With RPBE on rescaled r²SCAN geometries, we obtain for the substitutional-interstitial Mg-B pair (Mg on the Cu site) in Cu (copper) [Fm$\bar{3}$m] (supercell with 108 lattice sites) (remark: not checked against measurements; the lone B has another site of nearly the same energy) a binding energy (of the most stable configuration found, positive if they attract) of 0.164 eV.